DFT results

Crystal & System & Method & Remark & IAO partial charge on N in the ground state [e] \\
\hline
GaN with Si$_3$N$_4$ films on its polar faces & N atom (bonded to 4 Ga at 1.88 to 2.03 Å; 2.9 Å from the defect's centre; 3.2 Å into the GaN from the interface at the N face (000-1) of GaN) at interstitial H (charge +1; 5.2 Å into the GaN from the interface at the N face (000-1) of GaN) in a stack & DFT-HSE06 & one small model of the interface & -0.85 \\
amorphous Al$_2$O$_3$ on an amorphous In$_3$GaZn$_2$O$_8$ substrate & added N atom (bonded to 2 O at 1.27 to 1.42 Å and 1 Zn at 1.99 Å; 6.9 Å into the amorphous In3GaZn2O8 from the interface) at an O vacancy with added N (charge +4; spin moment 1 μB; 6.9 Å into the amorphous In3GaZn2O8 from the interface) in a stack & DFT-HSE06 & one small model of the interface; includes a wider rearrangement of the stack; an unsure alignment; atoms move off their sites & -0.01 \\